Formula, Symmetry, Functional, Result
VMgAs2O7, P2_1/c, r2SCAN+U shifted to the HSE06 gap, refractive index at long wavelengths 1.89; electronic permittivity 3.56; refractive index at 589 nm 1.93; birefringence at long wavelengths 0.065; birefringence at 589 nm 0.074; Abbe number 30
Co2Sr2O5, Pm, HSE06, calculated gap of one spin 3.00 eV
Al3Pt4ScLa2, P-4m2, r2SCAN, shear modulus 21.9 GPa; Young's modulus 61.8 GPa; Poisson ratio 0.41; density 9.70 g/cm³; hydrostatic bulk modulus 113 GPa; universal anisotropy index 1.1
Ti8Sr16O31, P-1, r2SCAN+U, net moment 0.04 μB/atom